Computed values

DFT (PBE) gives Ga1 In1 Se3 (space group P63/mmc, No. 194) (keeping the InGaS3 lattice) an average nearest-neighbour interatomic distance of 2.475 Å and an average distance from the Se site to its first coordination shell of 2.564 Å. DFT (PBEsol) predicts that an isolated sheet of Nb1 Se2 (in-plane εxx = εyy = -1.2%) has an average nearest-neighbour interatomic distance of 2.579 Å, a geometric thickness (center to center of the outermost atoms) of 3.374 Å, a smallest first-neighbour distance of niobium of 2.579 Å and a maximum first-shell bond length around niobium of 2.579 Å.